Compound & Theory & Remark & Result \\
\hline
SiC(CH3)(CHC(CH3)(O))(O) adsorbed on Rh(100) & RPBE//rev-vdW-DF2 & the same calculation in rev-vdW-DF2 missed its lab check & formation energy (against CH4(g), H2O(g), SiH4(g) and H2(g)) 5.88 eV \\
Zr(CH3O)(MeCp) adsorbed on Al-terminated D023-ZrAl3(110) & rev-vdW-DF2 & this method missed its lab check & formation energy (against Zr(s), CH4(g), H2O(g) and H2(g)) 3.32 eV \\